DFT results

crystal  space group  theory  magnetization M [μB/atom]
NbSe2I2  C2/m  r2SCAN+D4  0.00
Ac$_{3}$S$_{4}$  I$\bar{4}$3d, no. 220  r2SCAN+rVV10  0.00